1. 0.6-µm-thick GaAs layer doped at 1 × 10¹⁵ cm⁻³: band-to-band tunnelling in the simulated diode, from HSE06-matched PBE bands log10 of the tunneling current density at breakdown -11.5 A/cm²
2. WS2: monolayer WS2 with 1 Au, 1 P and 1 W added, and 2 S removed, structure ec9161: PBEsol energy referenced to the starting point -0.74 eV
3. α-CdSO₄: DFT (PBE) ρ 4.42 g/cm3, decomposition energy ΔEd (compound minus competing phases) 10 meV atom⁻¹, cohesive energy Ec 4.05 eV per atom; vs experiment: density = 4.691 g/cm³ (given as specific gravity)
4. Ra₂Ca₂Bi₂O (Imm2): r2SCAN+rVV10 net spin moment 0.00 μ_B/atom
5. MgSeO₃ (0001) surface (R3̄): r2SCAN+rVV10 semi-local DFT ionization potential (IP) 5.91 eV, semilocal electron affinity χ = E_vac − EC 1.44 eV
6. B2 TaRu (Pm-3m), (110) surface: DFT (PBE) surface formation energy 1.87 J/m2
7. La₂SbCl₂ (P3̄m1): vdW-DF3-opt2 net spin moment 0.00 μ_B/atom
8. Ta₂SiB₂ (Cmmm), non-spin-polarized: r2SCAN+rVV10 ρ 11.96 g/cm3, cohesive energy Ec 7.28 eV per atom, DOS(EF) 0.41 per eV per atom
9. Y₂RuIn (P4/mmm): r2SCAN+rVV10 ρ 7.15 g/cm3, decomposition energy ΔEd (compound minus competing phases) -35 meV atom⁻¹, cohesive energy Ec 5.03 eV per atom, DOS(EF) 0.40 per eV per atom
10. LaThAu₂ (111) surface (Amm2): r2SCAN meta-GGA surface formation energy 0.91 J/m2
11. RaPdZn (P4/nmm): r2SCAN meta-GGA atomic volume 29.6 Å³ per atom
12. 33 nm of Si with 3×10²⁰ cm⁻³ As on 5×10¹⁸ cm⁻³ B, after 0.0056 s at 1250 °C with 5 times the interstitials: PBEsol drive-in length 3.09 nm, sheet resistance Rs 171 Ω/sq, junction steepness 0.762 nm/decade, electrically active impurity concentration at the surface 24.6 10¹⁹ cm⁻³
13. Hf₂MnInPb₂ (P4/mmm): r2SCAN meta-GGA ΔHf 0.03 eV per atom
14. In₃SnI₅ (P3̄m1): r2SCAN+rVV10 ΔHf -0.43 eV per atom
15. LiCuTa₂S₄ (R3̄m): a learned potential, on slabs that it relaxed and DFT didn't average surface energy of the equilibrium crystal shape from slabs relaxed with a machine-learned potential rather than DFT 1.25 J/m2, relative area of the predominant {hkl} family on the equilibrium crystal shape (ECS), from MLIP-optimized slabs without DFT reoptimization 38 %, Wulff shape flatness (MLIP-relaxed slabs, no DFT relaxation) 1.55, elongation of the Wulff polyhedron based on surface slabs relaxed by a machine-learned force field instead of DFT 1, Wulff shape sphericity (MLIP-relaxed slabs, no DFT relaxation) 0.89
16. Li3Pt2 (R-3m), (01-12) surface: DFT (PBE) workfunction 3.16 eV
17. AcB4O6N (Pmn21): r2SCAN meta-GGA atomic volume 8.7 Å³ per atom
18. PaC (010) surface (Cmcm): r2SCAN+rVV10 surface formation energy 0.94 J/m2
19. CsNb₂S₄ (0001) surface (P6̄m2), alternative termination: r2SCAN meta-GGA surface formation energy 0.62 J/m2
20. YBi₂O₄I (001) surface (P4/mmm), against: water: band alignment (HSE06, as a correction to r2SCAN+rVV10) CBM energy above the H⁺/H₂ level at pH 7 (HSE06) -0.73 eV, VBM offset below the O₂/H₂O redox level at pH 7 (HSE06) 1.86 eV, limiting driving force for water splitting at pH 7 (HSE06) -0.73 eV
21. Sn₂Nb₃S₆ (P6̄2m): r2SCAN meta-GGA ΔHf -1.07 eV per atom
22. HfO2: monoclinic HfO2 with 4 O added, structure a7abc1: PBEsol energy referenced to the starting point 0.60 eV
23. Ca₃Be₄Zn₂As₆ (C2/m): r2SCAN+rVV10 atomic volume 18.5 Å³ per atom
24. BaNi₂Ga₃ (Cmcm): r2SCAN meta-GGA ΔHf -0.48 eV per atom
25. Li₄TiS₄ (I4̄), non-spin-polarized: r2SCAN+rVV10 ΔHf -1.45 eV per atom
26. PbSnF₈ (001) surface (P4/mmm): band alignment in G0W0 (on r2SCAN's bands) G0W0 ionization potential 13.01 eV, EA (G0W0, most stable surface) 7.43 eV
27. Ac₈(AsO₃)₇(AsO₄) (Pm): r2SCAN meta-GGA atomic volume 15.2 Å³ per atom
28. ErTcSi (Pnma): r2SCAN meta-GGA ΔHf -0.69 eV per atom
29. TiPt₂ (I4/mmm): r2SCAN meta-GGA atomic volume 15.6 Å³ per atom
30. C-face 3C-SiC(111) terminated with 2/3 H and 1/3 CN under +0.8% strain: DFT (PBEsol) surface grafting energy 0.0246 eV per site
31. GeO (P21/c): r2SCAN with spin-orbit coupling signed inversion gap at the r2SCAN level (positive if normal, negative if inverted) 2.37 eV
32. compound GeH₃(NCCCC) at 150 degrees C: B3LYP-D3(BJ) energies with OrbMol vibrations in transition-state theory and a hole-coating simulation log10 fractional coverage, slower-reacting surface -8.84